In3CrS6 [R3] by DFT-r2SCAN => mean spins with what they induce (Cr) 3 μB